Calculated properties

monoclinic AlGaInPTe3 (Cm); HSE06; ΔE_mix vs. Cm Ga2AlPTe3 and Cm In2AlPTe3 -2.106 meV atom⁻¹